DFT results

Within DFT (PBEsol), a neutral Ni-on-Sc antisite defect (13-fold site) in hexagonal Ga$_2$NiSc$_6$ (No. 189) (27-atom cell, μ$_i$ = μ$_i$(pure element)) is found to have a formation energy E$_f$ of 0.7 eV.

A sheet of Mn2CoO6 was studied in HSE06 hybrid DFT (remark: not the ground state), where its max. atomic spin moment m$_s$ equals 2.793 Bohr magnetons.

P replacing S in tetragonal GaCu$_2$AgS$_4$ (No. 121) (1-in-16 replacement) was studied in SOGGA11, where its N(E) within ~0.4 eV of E$_F$ equals 0.602 states/eV per atom.

hexagonal Ni$_2$Pt$_3$Y (No. 191) was studied in vdW-DF-C09, where its N(E) within ~0.4 eV of E$_F$ equals 0.879 states/eV per atom.

Within HISS, a (010)-oriented surface of monoclinic Ag$_5$F$_6$ (No. 12) (4.9 Å thick film) is found to have a N(E) within ~0.2 eV of E$_F$ of 0.506 states/eV per atom.

As measured, Mn5Si3 (P63/mcm) has a = 6.91, c = 4.814 Å (Mn5Si3 type). Within DFT (PBEsol), hexagonal Mn$_5$Si$_3$ (No. 193) is found to have a unit-cell parameter a of 6.662 Å and a cell length c of 4.526 Å.

Within HSE06 hybrid DFT, a (110)-oriented surface of monoclinic AgYS$_2$ (No. 12) (11.5 Å thick film) is found to have a calculated smallest direct gap of 3.269 eV.

Within HSE12s, a (001)-oriented surface of orthorhombic AlCoTi (No. 63) (10.0 Å thick film) is found to have a N(E) within ~0.2 eV of E$_F$ of 0.515 states/eV per atom.

Within DFT (PBEsol), hexagonal Ga$_6$Pd$_4$Ca (No. 187) is found to have a N(E) within ~0.4 eV of E$_F$ of 0.350 states/eV per atom.

a CeGe2Rh2(100) slab (I4/mmm) (6.2 Å thin film) was studied in DFT (PBEsol), where its calculated band gap equals 0.0 eV.

Within MACE-MPA-0 (machine-learned potential), Cd2Hg2ZnSe5 (Cm) is found to have a Debye temperature from elastic constants of 165.4 K.

Within HSE06 hybrid DFT, a neutral vacancy on the Zr sublattice in tetragonal ZrTi$_2$CrN$_4$ (No. 123) (32-site supercell) is found to have a N(E) within ~0.4 eV of E$_F$ of 0.263 states/eV per atom, a spin polarisation near the Fermi level of 10.41 % and a max. atomic spin moment m$_s$ of 2.709 Bohr magnetons.

Within r2SCAN meta-GGA, a (101)-oriented surface of tetragonal MnZr$_5$Sb$_2$ (No. 140) (12.2 Å thick film) is found to have a N(E) within ~0.2 eV of E$_F$ of 0.811 states/eV per atom, a spin polarisation near the Fermi level of 17.15 % and a max. atomic spin moment m$_s$ of 2.723 Bohr magnetons.

Within DFT (PBEsol), rhombohedral PbSrH$_6$ (No. 148) is found to have a volume of 11 Å³ per atom.

Within SevenNet-0 (machine-learned potential), tetragonal ZnNiY$_2$ (No. 123) is found to have a bulk modulus of 64 GPa.

Within r2SCAN meta-GGA, the (110) surface of TiTaWRu (P4mm) (13.3 Å film) is found to have an average nearest-neighbor distance of 2.672 Å, a z$_{max}$ − z$_{min}$ of the slab's atomic positions of 11.10 Å and a shortest nearest-neighbor distance of 2.592 Å.